According to HISS, defect complex of an oxygen vacancy and an added nitrogen atom near the a-SiO2/a-InGaZnO4 heterointerface (model 2) (d_int = 1.3 Å (in a-InGaZnO4, from interface #2)) (remark: one site in one model; includes a wider rearrangement of the stack; the same calculation in HSE06 missed its lab check) has a transition level above valence band of amorphous InGaZnO4 (+3/+2) of 2.05 eV. At the r²SCAN level, V_O plus 2 N replacing 2 neighboring O, near the a-Al2O3/a-InGaZnO4 heterointerface (d_int = 1.2 Å (in a-Al2O3, from interface #1)) (remark: one site in one model; a metastable level in HSE06; the glass itself may hold the carrier; includes a wider rearrangement of the stack; the same calculation in HSE06 missed its lab check) shows a transition level above valence band of amorphous InGaZnO4 (+1/0) of 0.69 eV.